DFT results

ThPtAl (P-62m, hexagonal) was studied in r²SCAN, where its volume-normalised absorption cross-section of a small spherical particle in water over 400–700 nm equals 15 μm²/μm³ and its volume-normalised absorption cross-section of a small spherical particle in water over 700–1350 nm equals 3.9 μm²/μm³.
HfPtCu4 (F-43m) was studied in r²SCAN, where its volume-normalised absorption cross-section of a small spherical particle in water over 400–700 nm equals 11 μm²/μm³ and its volume-normalised absorption cross-section of a small spherical particle in water over 700–1350 nm equals 9.8 μm²/μm³.
Within r²SCAN+rVV10, La3Au2As4 (C2/m) is found to have a volume-normalised absorption cross-section of a small spherical particle in water over 400–700 nm of 12 μm²/μm³ and a volume-normalised absorption cross-section of a small spherical particle in water over 700–1350 nm of 4.2 μm²/μm³.
CrB-type ZrAl (Cmcm) was studied in r²SCAN, where its volume-normalised absorption cross-section of a small spherical particle in water over 400–700 nm equals 15 μm²/μm³ and its volume-normalised absorption cross-section of a small spherical particle in water over 700–1350 nm equals 6.2 μm²/μm³.
YMg6Ag6 (Immm, orthorhombic) was studied in r²SCAN, where its volume-normalised absorption cross-section of a small spherical particle in water over 400–700 nm equals 27 μm²/μm³ and its volume-normalised absorption cross-section of a small spherical particle in water over 700–1350 nm equals 2.2 μm²/μm³.
Within r²SCAN, SrAuAs (P63/mmc) is found to have a volume-normalised absorption cross-section of a small spherical particle in water over 400–700 nm of 11 μm²/μm³ and a volume-normalised absorption cross-section of a small spherical particle in water over 700–1350 nm of 3.1 μm²/μm³.
Sr3Pd2Au2Ge4 (Immm, orthorhombic) was studied in r²SCAN, where its volume-normalised absorption cross-section of a small spherical particle in water over 400–700 nm equals 27 μm²/μm³ and its volume-normalised absorption cross-section of a small spherical particle in water over 700–1350 nm equals 8.1 μm²/μm³.
Ca2AgSn (Fm-3m, cubic) was studied in r²SCAN, where its volume-normalised absorption cross-section of a small spherical particle in water over 400–700 nm equals 20 μm²/μm³ and its volume-normalised absorption cross-section of a small spherical particle in water over 700–1350 nm equals 7.0 μm²/μm³.